DFT results

r2SCAN meta-GGA gives an ordered alloy with Ge on 1 of 16 Si sites in Si (Fd-3m) (neutral Si15Ge cell of symmetry F-43m, in tension along [111], other stresses relaxed) a transverse strain (perpendicular to the load and to [1-10], at 15% tensile strain) of -1.4 %, a transverse strain (perpendicular to the load and to [1-10], at 17.5% tensile strain) of -1.6 %, a transverse strain (perpendicular to the load and to [1-10], at 20% tensile strain) of -1.7 % and a transverse strain (perpendicular to the load and to [1-10], at 22.5% tensile strain) of -1.7 %. r2SCAN meta-GGA gives an ordered alloy with carbon at a site fraction x = 1/8 on the nitrogen sublattice of AlN (P6_3mc, #186) (wurtzite structure, neutral Al8N7C cell of symmetry Cm, in tension along [0001], other stresses relaxed) (remark: the cell distorts with no load, and only one orientation of that was followed) a transverse strain (perpendicular to the load and to [11-20], at 1% tensile strain) of -0.4 %, a transverse strain (perpendicular to the load and to [11-20], at 2.5% tensile strain) of -0.9 % and a transverse strain (perpendicular to the load and to [11-20], at 3.1% tensile strain) of -1.1 %.